Calculated properties

Q: What does LAK on r²SCAN geometries give for an In atom (neighbours O at 2.05, 2.08, 2.11, 2.24 and 2.26 Å; nearest metal In at 2.99 Å; 4.43 Å from the defect) at an O vacancy holding one H (charge 0; as H on metal; the missing O was bonded to 2 In and 2 Zn; nearest metals In at 1.8 Å, In at 2.2 Å, Zn at 2.3 Å, Zn at 2.5 Å and Ga at 4.0 Å) in a-InGaZnO₄ (low density, 5.24 g/cc) (remark: a learned potential made the glass; this form is never the stable one in HSE06)?
A: The net s spin on the atom (in its PAW sphere) is 0.002 electrons, the net p spin on the atom (in its PAW sphere) is 0.002 electrons and the net d spin on the atom (in its PAW sphere) is 0.001 electrons.